Simulation summary

## wurtzite AlN (P63mc), Ge on Al's site next to a vacancy of N, charge -3, spin 1/2, about Cs symmetry, nucleus: N with 4 Al at 1.88 to 1.92 Å, 3.76 Å from the atom with the most spin, mean of 2 alike
PBEsol on HSE06 geometries results
isotropic part of the nitrogen-14 hyperfine tensor: 10.6 MHz
¹⁴N anisotropic hyperfine constant b (A∥ = a + 2b): 1.64 MHz
¹⁴N NQCC: 0.12 MHz
N↑ − N↓ in the atom's Voronoi cell: 0.037 electrons